DFT results

r²SCAN molecular dynamics run on bare W(100) slab, recoil ejection of W from the surface, kick along the outward normal to the W atom, which has 9 W-W bonds to the surface and is outermost, 0.80 nm² cell at 0 K, one trajectory after a recoil of 8.911 eV finished: magnetic moment within the W's atomic spheres (at 17.16 fs) = 1.68 μB, magnetic moment within the W's atomic spheres (at 37.05 fs) = 2.96 μB, magnetic moment within the W's atomic spheres (at 60.09 fs) = 3.70 μB, magnetic moment within the W's atomic spheres (at 82.45 fs) = 3.97 μB, magnetic moment within the W's atomic spheres (at 114.15 fs) = 4.18 μB, magnetic moment within the W's atomic spheres (at 150.06 fs) = 4.32 μB